* Ni12InSi3 (P4/mmm): BEEF-vdW mean density of states in a window of roughly ±0.4 eV centred on EF 0.900 states/eV per atom
* UCdO4 (R-3m, rhombohedral), +4.5% biaxial strain in the (0001) plane, other dimensions held: r2SCAN meta-GGA theoretical Eg 2.13 eV
* Cs2RbTaS2Se2 (Cmm2, orthorhombic): DFT (PBEsol) V/N 36.3 Å3/atom
* BeZn4Te5 (I-4): PET-MAD-S 1.6 (machine-learned potential) E_f -0.57 eV/atom
* SrMgSn2O6 (R3, rhombohedral), on the lattice of MgCdSn2O6: HSE06 hybrid DFT theoretical Eg 4.36 eV
* ErTiSi (P4/nmm, tetragonal), +2.4% biaxial strain in the (110) plane, other dimensions held: DFT (PBEsol) theoretical Eg 0.00 eV
* RuCoNiSi6 (Imm2, orthorhombic), at 6 GPa: r2SCAN meta-GGA longest Si bond length in the first coordination shell 2.884 Å, relative change in volume ΔV/V0 -2.896 %
* PbC2O4 (lead(II) oxalate) (C2/c, monoclinic), +1.6% biaxial strain in the (010) plane: vdW-DF2 (remark: doubtful) CBM effective mass 3.25 m_e
* FeCl4 (iron(IV) chloride) (I-42m, tetragonal): r2SCAN meta-GGA mean density of states in a window of roughly ±0.2 eV centred on EF 0.948 states/eV per atom, DOS spin polarization near EF 99.96 %, largest on-site spin moment 3.421 μB
* Sc4CdCu2Zn (R-3m, rhombohedral), -0.75% biaxial strain in the (0001) plane: HSE06 hybrid DFT V/N 18.8 Å3/atom
* WAlO4 (Pmmm, orthorhombic): r2SCAN meta-GGA a-axis length 2.893 Å, cell parameter along the b axis 6.469 Å, lattice parameter c 6.565 Å, mass per unit volume 7.429 g/cm3, mean distance to the closest neighbouring atom 1.921 Å; vs expt.: WAlO4 (C2/m): density 7.69 g/cm³ (single crystal)
* HfZr3STe7 (P3m1, trigonal), at 1.5 GPa: MGGAC mean density of states in a window of roughly ±0.4 eV centred on EF 0.213 states/eV per atom
* SeS (C2): r²SCAN+D4 (remark: doubtful) CBM effective mass 0.71 m_e
* TiW2AlC2 (P6_3/mmc, hexagonal), +3% biaxial strain in the (0001) plane: SevenNet-l3i5 (machine-learned potential) ΔE vs. the undeformed cell 20.57 meV atom⁻¹, avg. in-plane stress (+ = tension) 8.726 GPa
* Hf4AuCdC2 (P-6m2, hexagonal): r2SCAN meta-GGA mean density of states in a window of roughly ±0.2 eV centred on EF 0.483 states/eV per atom
* BaTiS4 (C2/c), +1% biaxial strain in the (100) plane: WC theoretical Eg 1.28 eV
* BeZnTe2 (P-4m2, tetragonal), -0.75% biaxial strain in the (001) plane: DFT (PBEsol) static dielectric constant κ 10.0
* C6F8O4 (P-1, triclinic), at 1.5 GPa: HSE06+D3(BJ) (remark: without LO-TO splitting) top zone-centre optical mode 1868 cm⁻¹
* Li2Ta2SeS3 (P3m1): DFT (PBEsol) (remark: without LO-TO splitting) top zone-centre optical mode 452 cm⁻¹
* Ba2Cu2NiO2Se2 (I4/mmm, tetragonal): r2SCAN meta-GGA mean density of states in a window of roughly ±0.2 eV centred on EF 0.453 states/eV per atom
* V6Fe11B5 (C2/m, monoclinic): DFT (PBE) a-axis length 10.75 Å, cell parameter along the b axis 7.497 Å, lattice parameter c 6.522 Å, ∠(a, c) of the conventional cell 120.4 degrees
* Zr3Si5C8 (P3m1, trigonal), on the lattice of Ti3Si5C8: r2SCAN meta-GGA mean distance to the closest neighbouring atom 1.876 Å, avg. NN distance at the Zr site (4 neighbors) 2.071 Å
* CrPt5P (P4/mmm, tetragonal), spins parallel: AM05 magnetic moment 0.46 μ_B/atom
* Nb4AlSn (I422, tetragonal): HSE06 hybrid DFT V/N 18.4 Å3/atom
* UFeS3 (Cmcm, orthorhombic), +1.6% uniaxial strain along [001]: PBEsol+SOC mean density of states in a window of roughly ±0.2 eV centred on EF 1.385 states/eV per atom, largest on-site spin moment 1.516 μB, largest single-atom μ_orb (magnitude) 1.821 μB
* ZrMnGe (I4/mmm, tetragonal), +2.25% uniaxial strain along [001], other dimensions held: SCAN magnetic moment 0.84 μ_B/atom
* BaTi2SnO6 (P4/mmm): HSE06 hybrid DFT theoretical minimum direct band gap 2.589 eV, median optical transition energy 6.529 eV
* K2MoOCl5 (potassium pentachlorooxomolybdate(V)) (I4mm, tetragonal), -3% uniaxial strain along [100]: WC magnetic moment 0.11 μ_B/atom
* CaPbSn2Te4 (P2/m, monoclinic): DFT (PBEsol) V/N 32.0 Å3/atom
* cubic Laves phase uranium dialuminide: PBEsol+SOC mean density of states in a window of roughly ±0.2 eV centred on EF 1.829 states/eV per atom, largest on-site spin moment 1.696 μB, largest single-atom μ_orb (magnitude) 1.549 μB
* CaZnBiSb (I4/mmm, tetragonal): r2SCAN meta-GGA mass per unit volume 6.722 g/cm3, mean distance to the closest neighbouring atom 3.011 Å, a-axis length 4.426 Å, lattice parameter c 22.00 Å, avg. NN distance at the Ca site (12 neighbors) 3.473 Å
* Ni4In3Sn3Sb2 (R3m, rhombohedral): MACE-MPA-0 (machine-learned potential) lowest zone-centre optic mode frequency (negative when imaginary) 42.39 cm⁻¹